Calculated properties

[rev-vdW-DF2//r2SCAN+rVV10] bare tetragonal SrTiO3(001), SrO-ended, etch step SF4(g) → F (on 2 Sr) + F (on 3 Sr and 1 Ti) + SF2 (on 2 O and 2 Sr) (SF4 breaking its S-F bond), 1.21 nm² cell (remark: not checked against measurements; the path starts from an adduct; the saddle covers only a later part of the step; the saddle covers only part of the step): barrier height for the reverse reaction = 1.93 eV
[RPBE] non-defect Al-O bond near the interface of a-InGaZn4O7 covered by a-Al2O3, 2.9 Å into the amorphous Al2O3 from interface 1, total charge 0, reaction: Al-O + H2 → Al-H + H-O (remark: one path at one site in one model; not checked against measurements): backward barrier = 0.15 eV